Task: estimate the HSE06-D3//r2SCAN+rVV10 result for ZnCl2 adsorbed on α-cristobalite SiO2(101) with 4.9 single silanols per nm² (coverage 0.61 per nm², intact) (remark: the same calculation in r2SCAN+rVV10 missed its lab check).
Answer: adsorption energy (negative if bound) -1.36 eV